Calculated properties

formula & space group & theory & remark & net moment [μB per atom] \\
\hline
CsCuWMo2O10 & P2_1/m, No. 11 & r²SCAN+U & - & 0.00 \\
RbNi12CuZn9Sb2 & Pmm2, No. 25 & r2SCAN meta-GGA & the magnetic order is undecided & 0.04 \\